Simulation summary

monoclinic CaMg3Si4O12 (C2, monoclinic) by HSE06 → calculated minimum direct band gap 6.74 eV
tetragonal PbTiO4 (I4_1md, tetragonal) by HSE06 → calculated minimum direct band gap 2.69 eV, calculated E_gap with SO coupling 2.71 eV, calculated density 7.37 g/cm³, formation energy ΔE_cp relative to the most competing phases 91 meV per atom
rhombohedral BaSn(BO3)2 (R-3, rhombohedral) by HSE06 → calculated minimum direct band gap 5.99 eV
rhombohedral Bi2Sn3Se6 (R-3m, rhombohedral) by HSE06 → calculated minimum direct band gap 0.43 eV
triclinic Ba7BeGe8O24 (P1, triclinic) by HSE06 → calculated minimum direct band gap 5.29 eV, calculated E_gap with SO coupling 5.28 eV, calculated density 4.66 g/cm³, formation energy ΔE_cp relative to the most competing phases 58 meV per atom
SiTe (Cmc21) by HSE06 → calculated minimum direct band gap 1.05 eV, calculated E_gap with SO coupling 0.91 eV; vs experimental value: SiTe (amorphous): optical gap 1.24 eV (mobility edge to mobility edge transition, pump-probe reflectivity)
pyrochlore yttrium pyrogermanate (Fd-3m, cubic) by HSE06 → calculated minimum direct band gap 5.40 eV
monoclinic SbB3O6 (C2, monoclinic) by HSE06 → calculated minimum direct band gap 5.83 eV, calculated E_gap with SO coupling 5.28 eV